Compound; Case; Functional; Remark; 0 K emission peak width (FWHM) for capture of a VBM hole by the +3 charge state [eV]
hexagonal lanthanum oxide; substitutional C on the O site, M_tot = 0 μ_B at q = +4, M_tot = 1 μ_B at q = +3, metastable state at q = +4; HSE; "one charge is never the lowest (negative U); the host also self-traps holes; such values missed their lab check"; 0.50